Computed values

cobalt metagermanate in R32 | HSE06 | calculated band-gap energy: 3.0 eV
InGa2BN4 in P-4m2 | GFN1-xTB (tight binding) | average volume per atom: 12 Å^3/atom
FePt₃ in P4/mmm | PBEsol+DMFT | highest long-lived on-site d-electron moment in the paramagnetic (PM) phase: 2.871 Bohr magnetons | maximum instantaneous local moment of a d shell: 3.019 Bohr magnetons
GeSnO₂Cl₂ in P4mm | LDA | electronic DOS in a window of about ±0.2 eV centered on the Fermi energy: 0.447 states/eV per atom
U3Si in I4/mmm | r2SCAN+SOC | electronic DOS in a window of about ±0.2 eV centered on the Fermi energy: 1.984 states/eV per atom | relative total energy (Pm3̄m phase taken as zero): -30.61 meV/atom
Fe₇Ga in I4/mmm | AM05+SOC | magnetic moment per atom: 2.0 Bohr magnetons per atom
stannic selenide in R3̄m | HSE06+D3 (remark: doubtful: two programs disagree under rev-vdW-DF2) | lattice constant c: 19.46 Å
W₅Ge₃ in I4/mcm, -3% biaxial strain in the (001) plane | SG4 | electronic DOS in a window of about ±0.4 eV centered on the Fermi energy: 0.643 states/eV per atom
HfPdAgAl in F4̄3m | LDA | ΔEf: -0.5 eV/atom
Ag₂HgGeS₄ in I4̄2m | evGW@r2SCAN | calculated band-gap energy: 1.2 eV
Ca₃Ga₂O₆ in I4/mmm, +1% uniaxial strain along [100] | r2SCAN | lowest photon energy hν with α ≥ 10 μm⁻¹: 4.981 eV | spectral reflectance at 589 nm: 10.78 % | index of refraction n for 589 nm light: 1.978 | k (589 nm): 0.000 | index of refraction n for 193 nm light: 2.364 | k (193 nm): 0.513
strontium aluminum niobate in P4/mmm, -2% uniaxial strain along [001] | HSE06 | calculated lowest direct bandgap: 2.426 eV | strain energy Es: 3.986 meV/atom | uniaxial stress (+ tensile, − compressive): -5.293 GPa
W2ReSSe5 in Cm, +1.5% biaxial strain in the (001) plane | mBEEF | electronic DOS in a window of about ±0.2 eV centered on the Fermi energy: 0.502 states/eV per atom
Ba₂CdB₂O₆ in R3̄m | HSE06 | calculated band-gap energy: 5.0 eV
Li₇Ga in P1̄ | HSE06 | calculated band-gap energy: 0.0 eV
InB6Sb7 in R3 | r2SCAN | ΔEf: 0.4 eV/atom